ordered AlP0.5Sb0.5 (space group Cm), As(Sb) center (site 1 of 3), 5.56% As doping
functional: TASK
theoretical width of the largest electronic gap close to EF: 1.566 eV
theoretical energy gap between occupied and unoccupied states: 1.566 eV

intermetallic Be3Nb (space group R-3m), neutral Vac(Be) center (site 3 of 3), supercell of 48 atoms, under niobium-rich conditions
functional: r²SCAN
energy of formation: 2.45 eV

Mg2AgGeTe4 (space group I-42m), Sb(Ge) center, 1 out of 5
functional: MVS
density of states N(E) averaged over approximately EF ± 0.4 eV: 0.255 states/eV per atom

B19 TiPd
functional: PBEsol
density of states N(E) averaged over approximately EF ± 0.2 eV: 1.164 states/eV per atom
avg. Fermi velocity vF: 2.948 10⁵ m/s

ruthenium rhodium aluminum silicide RuRhAlSi (space group F-43m), (110) facet, 4.2 Å thick film
functional: LDA
theoretical VBM–CBM gap: 0.00 eV

intermetallic PdPt3Cu2Al2 (space group Fmm2)
functional: HSE06
density of states N(E) averaged over approximately EF ± 0.4 eV: 0.178 states/eV per atom
arithmetic mean of the Voigt and Reuss shear moduli: 73.61 GPa
VRH Young's modulus: 196.2 GPa
max. Γ phonon freq. (computed cell): 343.6 cm^-1
mixing enthalpy with respect to Pmmm Pt2CuAl and Pmmm Pd2CuAl: -4.408 meV atom⁻¹
νH: 0.332

barium calcium zinc phosphide BaCaZnP2 (space group Cmc21), (100) facet, 6.3 Å thick film
functional: HSE06
electron affinity: 2.56 eV

HfTiO4 (space group Pnc2)
functional: RS-DDH
theoretical width of the largest electronic gap close to EF: 5.173 eV
theoretical energy gap between occupied and unoccupied states: 5.173 eV
expt.: HfTiO4 (orthorhombic, Pbcn): optical gap = 3.42 eV (film, annealed, indirect allowed transition, XPS Hf:Ti 0.38:0.62, optical absorption)